Relaxed structures from a DFT study of NH2 adsorbed on Ru/Si-terminated CsCl-type RuSi(110) precovered with 10.3 Si per nm²

They can include metastable forms and reference structures, such as a clean host or a free molecule. Learned potentials proposed many of the starting structures, and made any amorphous part.

A slab (H2NRu32Si42), relaxed in rev-vdW-DF2 with the first 32 atoms held:
77
Lattice="10.1525 0 0 -3.3842 9.5719 0 0 0 22.5" pbc="T T F"
Ru 0.846 1.196 6
Si 3.384 1.196 6
Ru 5.922 1.196 6
Si 8.46 1.196 6
Si 0 3.59 6
Ru 2.538 3.59 6
Si 5.076 3.59 6
Ru 7.614 3.59 6
Ru -0.846 5.982 6
Si 1.692 5.982 6
Ru 4.23 5.982 6
Si 6.768 5.982 6
Si -1.692 8.375 6
Ru 0.846 8.375 6
Si 3.384 8.375 6
Ru 5.922 8.375 6
Si 0 0 8.072
Ru 2.538 0 8.072
Si 5.076 0 8.072
Ru 7.614 0 8.072
Ru -0.846 2.393 8.072
Si 1.692 2.393 8.072
Ru 4.23 2.393 8.072
Si 6.768 2.393 8.072
Si -1.692 4.786 8.072
Ru 0.846 4.786 8.072
Si 3.384 4.786 8.072
Ru 5.922 4.786 8.072
Ru -2.538 7.179 8.072
Si 0 7.179 8.072
Ru 2.538 7.179 8.072
Si 5.076 7.179 8.072
Ru 0.825 1.209 10.145
Ru 5.926 1.189 10.147
Ru 2.55 3.586 10.116
Ru 7.641 3.582 10.143
Ru -0.851 5.984 10.146
Ru 4.231 5.978 10.144
Ru 0.84 8.381 10.136
Ru 5.91 8.371 10.117
Si 3.374 1.218 10.158
Si 8.469 1.16 10.175
Si 0.023 3.585 10.158
Si 5.062 3.613 10.151
Si 1.711 5.979 10.158
Si 6.745 5.984 10.161
Si 3.387 8.345 10.153
Si -1.724 8.377 10.159
Si 6.755 2.454 12.068
Si 0.003 7.203 12.133
Si 1.662 9.538 12.146
Ru 2.502 0.028 12.195
Si 1.737 2.434 12.222
Ru 4.209 2.448 12.203
Ru 0.889 4.746 12.18
Si 8.459 4.763 12.161
Ru 2.562 7.134 12.246
Ru 7.548 7.195 12.194
Ru 4.254 9.49 12.219
Si 6.748 9.526 12.242
Ru 9.309 2.322 12.299
Si 3.392 4.797 12.313
Ru 5.895 4.817 12.255
Si 5.06 7.153 12.321
Si 7.565 1.433 14.076
Si 4.234 0.984 14.225
Si -1.227 7.625 14.212
Si 5.74 3.068 14.27
Si -0.444 4.377 14.256
Si 7.426 5.548 14.295
Si 1.032 6.447 14.259
Si 2.708 8.843 14.295
Si 0.135 2.085 14.523
Si 1.977 0.398 14.597
N 8.783 1.375 15.53
H 8.902 0.407 15.858
H 8.501 1.953 16.331

A slab (H2NRu32Si42), relaxed in rev-vdW-DF2 with the first 32 atoms held:
77
Lattice="10.1525 0 0 -3.3842 9.5719 0 0 0 22.5" pbc="T T F"
Ru 0.846 1.196 6
Si 3.384 1.196 6
Ru 5.922 1.196 6
Si 8.46 1.196 6
Si 0 3.59 6
Ru 2.538 3.59 6
Si 5.076 3.59 6
Ru 7.614 3.59 6
Ru -0.846 5.982 6
Si 1.692 5.982 6
Ru 4.23 5.982 6
Si 6.768 5.982 6
Si -1.692 8.375 6
Ru 0.846 8.375 6
Si 3.384 8.375 6
Ru 5.922 8.375 6
Si 0 0 8.072
Ru 2.538 0 8.072
Si 5.076 0 8.072
Ru 7.614 0 8.072
Ru -0.846 2.393 8.072
Si 1.692 2.393 8.072
Ru 4.23 2.393 8.072
Si 6.768 2.393 8.072
Si -1.692 4.786 8.072
Ru 0.846 4.786 8.072
Si 3.384 4.786 8.072
Ru 5.922 4.786 8.072
Ru -2.538 7.179 8.072
Si 0 7.179 8.072
Ru 2.538 7.179 8.072
Si 5.076 7.179 8.072
Ru 0.851 1.204 10.116
Ru 5.915 1.225 10.126
Si 8.497 1.199 10.134
Ru 7.614 3.598 10.137
Si 6.724 5.955 10.145
Si -1.726 8.359 10.145
Ru 0.83 8.387 10.146
Ru 5.926 8.353 10.094
Si 3.364 1.193 10.167
Si 0.034 3.606 10.16
Ru 2.533 3.604 10.163
Si 5.06 3.59 10.175
Ru -0.833 5.976 10.157
Si 1.705 5.984 10.181
Ru 4.228 5.96 10.155
Si 3.407 8.354 10.156
Si 5.128 0.019 12.112
Ru 7.698 0.041 12.107
Si 8.438 4.771 12.136
Ru 4.147 2.345 12.248
Ru -0.777 2.43 12.189
Si 6.828 2.379 12.164
Si 1.702 2.458 12.23
Ru 7.501 7.118 12.175
Si -0.035 7.213 12.19
Ru 2.589 7.259 12.198
Ru -0.964 9.536 12.219
Si 6.743 9.54 12.208
Ru 5.847 4.715 12.303
Si 3.373 4.822 12.346
Ru 0.903 4.868 12.323
Si 5.04 7.168 12.296
Si 3.893 0.844 14.205
Si -0.629 4.127 14.229
Si 7.42 1.076 14.266
Si 5.638 2.912 14.312
Si 7.293 5.403 14.294
Si -1.506 7.5 14.302
Si 1.922 8.392 14.291
Si 0.642 6.327 14.463
Si 1.605 0.272 14.571
Si -0.478 1.766 14.556
N 3.318 9.117 15.358
H 4.101 8.46 15.488
H 2.978 9.399 16.289

A slab (H2NRu32Si42), relaxed in rev-vdW-DF2 with the first 32 atoms held:
77
Lattice="10.1525 0 0 -3.3842 9.5719 0 0 0 22.5" pbc="T T F"
Ru 0.846 1.196 6
Si 3.384 1.196 6
Ru 5.922 1.196 6
Si 8.46 1.196 6
Si 0 3.59 6
Ru 2.538 3.59 6
Si 5.076 3.59 6
Ru 7.614 3.59 6
Ru -0.846 5.982 6
Si 1.692 5.982 6
Ru 4.23 5.982 6
Si 6.768 5.982 6
Si -1.692 8.375 6
Ru 0.846 8.375 6
Si 3.384 8.375 6
Ru 5.922 8.375 6
Si 0 0 8.072
Ru 2.538 0 8.072
Si 5.076 0 8.072
Ru 7.614 0 8.072
Ru -0.846 2.393 8.072
Si 1.692 2.393 8.072
Ru 4.23 2.393 8.072
Si 6.768 2.393 8.072
Si -1.692 4.786 8.072
Ru 0.846 4.786 8.072
Si 3.384 4.786 8.072
Ru 5.922 4.786 8.072
Ru -2.538 7.179 8.072
Si 0 7.179 8.072
Ru 2.538 7.179 8.072
Si 5.076 7.179 8.072
Ru 0.853 1.199 10.117
Si 8.486 1.184 10.144
Ru 2.557 3.591 10.118
Ru 7.623 3.586 10.145
Si 1.708 5.969 10.146
Ru 0.838 8.369 10.141
Ru 5.906 8.374 10.113
Si 3.373 1.221 10.159
Ru 5.936 1.192 10.156
Si 0.03 3.586 10.158
Si 5.065 3.611 10.17
Ru -0.853 5.982 10.15
Ru 4.216 5.994 10.159
Si 6.745 5.984 10.159
Si -1.728 8.378 10.157
Si 3.396 8.36 10.174
Si 6.785 2.426 12.134
Si 8.463 4.759 12.143
Si -0.011 7.204 12.136
Si 1.632 9.553 12.107
Ru 2.485 0.027 12.219
Ru -0.781 2.359 12.213
Si 1.725 2.432 12.217
Ru 4.201 2.422 12.221
Ru 0.928 4.779 12.178
Ru 7.532 7.201 12.196
Ru 4.289 9.531 12.225
Si 6.752 9.537 12.224
Si 3.4 4.802 12.327
Ru 5.883 4.813 12.26
Ru 2.57 7.208 12.307
Si 5.057 7.163 12.309
Si 7.675 1.54 14.182
Si -0.451 4.371 14.229
Si -1.228 7.657 14.207
Si 2.908 8.882 14.163
Si 4.342 0.99 14.272
Si 5.74 3.149 14.287
Si 7.443 5.541 14.268
Si 0.977 6.425 14.252
Si 2.032 0.431 14.633
Si -0.192 2.036 14.629
N 3.439 8.268 15.69
H 2.998 7.421 16.049
H 3.696 8.911 16.437

A slab (H2NRu32Si42), relaxed in rev-vdW-DF2 with the first 32 atoms held:
77
Lattice="10.1525 0 0 -3.3842 9.5719 0 0 0 22.5" pbc="T T F"
Ru 0.846 1.196 6
Si 3.384 1.196 6
Ru 5.922 1.196 6
Si 8.46 1.196 6
Si 0 3.59 6
Ru 2.538 3.59 6
Si 5.076 3.59 6
Ru 7.614 3.59 6
Ru -0.846 5.982 6
Si 1.692 5.982 6
Ru 4.23 5.982 6
Si 6.768 5.982 6
Si -1.692 8.375 6
Ru 0.846 8.375 6
Si 3.384 8.375 6
Ru 5.922 8.375 6
Si 0 0 8.072
Ru 2.538 0 8.072
Si 5.076 0 8.072
Ru 7.614 0 8.072
Ru -0.846 2.393 8.072
Si 1.692 2.393 8.072
Ru 4.23 2.393 8.072
Si 6.768 2.393 8.072
Si -1.692 4.786 8.072
Ru 0.846 4.786 8.072
Si 3.384 4.786 8.072
Ru 5.922 4.786 8.072
Ru -2.538 7.179 8.072
Si 0 7.179 8.072
Ru 2.538 7.179 8.072
Si 5.076 7.179 8.072
Ru 0.847 1.189 10.117
Si 0.021 3.57 10.144
Ru 2.534 3.605 10.113
Ru 7.62 3.583 10.145
Ru 0.849 8.384 10.141
Si 3.402 8.364 10.147
Ru 5.928 8.356 10.119
Si 3.369 1.229 10.157
Ru 5.92 1.203 10.15
Si 8.473 1.169 10.158
Si 5.067 3.611 10.16
Ru -0.837 5.97 10.155
Si 1.711 5.976 10.174
Ru 4.214 5.992 10.16
Si 6.745 5.986 10.17
Si -1.719 8.377 10.159
Si 5.049 0.002 12.135
Si 6.795 2.4 12.143
Si 8.436 4.759 12.133
Si -0.004 7.242 12.107
Ru 2.494 0.042 12.219
Ru -0.792 2.343 12.211
Si 1.72 2.42 12.223
Ru 4.181 2.463 12.196
Ru 0.903 4.746 12.223
Ru 7.578 7.196 12.222
Ru 4.264 9.498 12.179
Si 6.743 9.528 12.217
Si 3.392 4.809 12.31
Ru 5.883 4.813 12.26
Ru 2.522 7.139 12.31
Si 5.067 7.16 12.327
Si 4.215 0.998 14.207
Si 7.574 1.36 14.229
Si -0.586 4.216 14.182
Si 1.056 6.265 14.162
Si 5.717 3.1 14.269
Si 7.403 5.502 14.287
Si -1.179 7.537 14.276
Si 2.728 8.904 14.252
Si 1.963 0.329 14.634
Si -0.289 1.894 14.625
N 1.813 5.966 15.687
H 2.478 6.655 16.04
H 1.291 5.515 16.437
